DFT results

crystal	case	theory	remark	C_Q(¹¹⁵In) [MHz]
non-crystalline In-Zn oxide of metal composition In:Zn = 5:1	In atom (bonded to 5 O; 3.94 Å from the defect) at interstitial H (charge +1; as a hydroxyl; nearest metals In at 2.4 Å, In at 2.5 Å, In at 2.6 Å, In at 2.8 Å and In at 3.3 Å)	LAK on r2SCAN geometries	such values missed their lab check, which had only other elements; a learned potential made the glass	83
a-InGaZnO4 (cooling rate 270 K/ps)	In atom (bonded to 5 O; 3.96 Å from the defect) at interstitial H (charge -1; as H on metal; nearest metals In at 1.8 Å, In at 1.9 Å, In at 2.6 Å, Zn at 3.2 Å and In at 3.6 Å)	LAK on r2SCAN geometries	such values missed their lab check, which had only other elements; a learned potential made the glass; usually not the lowest form at this charge	230
non-crystalline In-Ga oxide of metal composition In:Ga = 3:1	In atom (bonded to 6 O; 2.95 Å from the defect) at an O vacancy holding two H (charge +2; as one H on metal and a hydroxyl; the missing O was bonded to 1 In and 2 Ga; nearest metals Ga at 1.7 Å, Ga at 2.2 Å, In at 2.4 Å, In at 3.2 Å and Ga at 3.4 Å)	LAK on r2SCAN geometries	such values missed their lab check, which had only other elements; a learned potential made the glass; includes a lasting rearrangement of the glass	-275
amorphous In-Ga-Zn oxide (In:Ga:Zn = 2:1:2)	In atom (bonded to 6 O at 2.07 to 2.64 Å), defect-free, quenched sample 4	LAK on r2SCAN geometries	such values missed their lab check, which had only other elements; a learned potential made the glass	153